Calculated properties

Calculations on SrSe(100) (Fm$\bar{3}$m) deposited on YNiSb(110) (F$\bar{4}$3m), coincidence cell 2 with r²SCAN+rVV10 with HSE06 band edges yield a ΔE$_{v}$ (SrSe relative to YNiSb) of -1.74 eV and a ΔE$_{c}$ (SrSe relative to YNiSb) of 0.794 eV.
With r²SCAN+rVV10, we obtain for Cd6OS5 [P-4m2] a modulus of elasticity in shear of 15 GPa and a Young's modulus of elasticity of 43 GPa.